HSE06 hybrid DFT gives B5NAs4 (Imm2) a V/N of 11.9 Å³ per atom.
rVV10 predicts that scandium iodide (R-3) (under biaxial strain of +3% in the (0001) plane) has a V/N of 39.6 Å³ per atom.